SevenNet-0 (machine-learned potential) run on Cs₂MoBr₆ (#225), selenium on the bromine site (Se_Br), 1 out of 24 finished: energy of substitution = 0.94 eV